First-principles data

| formula | symmetry | system | theory | remark | result | experiment |
|---|---|---|---|---|---|---|
| trigonal HfSn$_{2}$S$_{6}$ | No. 162 | 2D slab, 3-layer slab | HSE06+D3 | - | computed direct band gap 1.923 eV | - |
| TiNb2Sn | F-43m | (110) surface, 4.6 Å film | r2SCAN | - | surface energy γ 1.7 J m-2 | - |
| BaGa2O4 | Fd-3m | - | MACE-MPA-0 (machine-learned potential) | - | isotropic shear modulus μ (Hill approximation) 25.12 GPa; Hill-averaged Young's modulus 70.50 GPa; C$_{11}$ 134.9 GPa; C$_{12}$ 114.9 GPa; C$_{44}$ 45.69 GPa; Γ-point frequency of the computational cell's topmost phonon branch 650.7 cm^-1 | - |
| tetragonal MnIr$_{3}$ | No. 139 | neutral Ir-on-Mn antisite, 32-atom supercell, Ir-rich conditions | r2SCAN+rVV10 | doubtful: it includes the strain energy of another functional's geometry | ΔE$_{f}$ 0.0 eV | - |
| monoclinic Co$_{2}$AgCu | No. 8 | neutral Co-on-Cu antisite, 36 atoms per supercell, pure elements as reference | r2SCAN+rVV10 | doubtful: it includes the strain energy of another functional's geometry | ΔE$_{f}$ 0.2 eV | - |
| CmCdO2 | P4/mmm | - | PBEsol+U | doubtful | density of states within about 0.4 eV of the Fermi energy 0.272 states/eV per atom; near-E$_{F}$ spin polarization 5.69 % | - |
| Fe7InN2 | Fm-3m | - | LAK | - | magnetic moment 1.9 Bohr magnetons per atom | - |
| tetragonal Mg$_{2}$AuAg | No. 123 | Cu dopant on a Mg site, substitution level 1/16 | r2SCAN | - | lattice constant a 4.574 Å; c 3.336 Å; average distance from the impurity site to the 8 nearest atoms 2.763 Å; relative change in mean atomic volume -1.410 % | - |
| monoclinic CuMnBr$_{6}$ | No. 12 | Ag dopant on a Cu site, substitution level 1/4 | HSE06 | - | total magnetic moment per cell 14 μB; largest single-site spin moment (m$_{max}$) 3.652 μB | - |
| La2SiO5 | P21/c | Nb substituting for Si, 1 in 4 | DSH | - | computed energy separation between the highest filled and lowest empty states 3.309 eV; total magnetic moment per cell 1 μB; largest single-site spin moment (m$_{max}$) 0.363 μB | - |
| TaMo5 | P-3m1 | (11-20) surface, 8.9 Å film | rev-vdW-DF2 | doubtful: it includes the strain energy of another functional's geometry | surface energy γ 3.1 J m-2 | - |
| TiNbGaC | P-6m2 | neutral Ga vacancy (next to 6 Ga and 6 Ti), 32-atom cell | r2SCAN+SOC | - | density of states within about 0.4 eV of the Fermi energy 0.386 states/eV per atom | - |
| trigonal La$_{5}$LuO$_{9}$ | No. 156 | neutral O vacancy defect (site 8 of 9), 45 atoms per supercell, pure elements as reference | HSE06 | doubtful: it includes the strain energy of another functional's geometry | ΔE$_{f}$ 6.8 eV | - |
| rhombohedral CdSnCl$_{6}$ | No. 148 | (11$\bar{2}$0) facet, 9.4 Å thin film | optB86b-vdW | doubtful: it includes the strain energy of another functional's geometry | surface energy γ 0.4 J m-2 | - |
| Nb$_{4}$SiBi$_{2}$ | - | slab model of the (100) surface, ~10 Å thick, indexed on the ordered crystal's axes, outermost Nb replaced by Ti | r2SCAN | - | WF 4.3 eV | - |
| tetragonal NpCuPO | No. 129 | - | r2SCAN | - | density of states within about 0.2 eV of the Fermi energy 0.901 states/eV per atom; near-E$_{F}$ spin polarization 88.37 %; largest single-site spin moment (m$_{max}$) 2.857 μB | - |
| orthorhombic Sc$_{12}$Ga$_{2}$AlZn | No. 44 | - | PET-OMAD-S (machine-learned potential) | - | K$_{0}$ 62 GPa | - |
| tetragonal MnCu$_{2}$Ga$_{3}$ | No. 123 | - | PBEsol | - | magnetic moment 0.4 Bohr magnetons per atom | - |
| RbTlI2 | R-3m | - | r2SCAN | - | conduction-band effective mass 0.44 m0 | - |
| tetragonal RuCoNi | No. 107 | - | HSE06 | - | density of states within about 0.2 eV of the Fermi energy 0.382 states/eV per atom; near-E$_{F}$ spin polarization -22.79 %; largest single-site spin moment (m$_{max}$) 2.137 μB | - |
| rhombohedral Y$_{8}$As$_{4}$PSe$_{3}$ | No. 166 | neutral As-on-Se antisite, 32 atoms per supercell, pure elements as reference | r2SCAN+SOC | doubtful: it includes the strain energy of another functional's geometry | ΔE$_{f}$ 0.5 eV | - |
| Co2PdNi2 | R-3m | (10-11) surface, 8.8 Å film | LDA | doubtful: it includes the strain energy of another functional's geometry | surface energy γ 2.5 J m-2 | - |
| tetragonal Ag$_{4}$Cu$_{3}$ | No. 107 | (100) facet, 4.2 Å thin film | HISS | - | WF 4.1 eV | - |
| hexagonal nickel carbide (Ni$_{3}$C) | No. 182 | (11$\bar{2}$0) facet, 9.0 Å thin film | PBEsol | - | density of states within about 0.2 eV of the Fermi energy 0.730 states/eV per atom | - |
| monoclinic arsenic tritelluride | - | - | r2SCAN+rVV10 | - | lattice constant a 14.65 Å; unit cell dimension b 4.019 Å; c 9.999 Å | a = 14.4 Å (300 K, on the paper's own axes) |
| Ti3Pd3Ge2Si | - | (10-10) film, about 11 Å thick (on the ordered crystal's own axes), with Ta for the outermost Ge | PBEsol | - | average nearest-neighbour interatomic distance 2.528 Å; out-of-plane distance between the outermost atoms 9.997 Å; substituent–host NN distance in the slab 2.528 Å | - |
| orthorhombic AgBiSF$_{2}$ | No. 63 | (110) facet, 11.0 Å thin film | PBEsol | - | EA 3.4 eV | - |
| monoclinic Cu$_{2}$CdGeSe$_{2}$Te$_{2}$ | No. 5 | Fe dopant on a Ge site, substitution level 1/4 | MACE-MPA-0 (machine-learned potential) | - | ΔE$_{sub}$ 0.8 eV | - |
| orthorhombic Fe$_{2}$HfSi$_{2}$ | No. 57 | (010) facet, 3.5 Å thin film | TM | doubtful: it includes the strain energy of another functional's geometry | surface energy γ 2.9 J m-2 | - |
| monoclinic Y$_{2}$ScIn$_{3}$Se$_{6}$ | No. 12 | (010) facet, 6.0 Å thin film | MS1 | - | E$_{vac}$ − E$_{VBM}$ 3.8 eV | - |
| tetragonal HgZnSeTe | No. 115 | - | HSE06 | - | computed widest DOS gap near the Fermi level E$_{F}$ 0.720 eV; computed energy separation between the highest filled and lowest empty states 0.720 eV | - |
| tetragonal BaAuIn$_{2}$Ge | No. 107 | neutral In vacancy defect, simulation box of 25 atoms | r2SCAN+SOC | - | density of states within about 0.4 eV of the Fermi energy 0.325 states/eV per atom | - |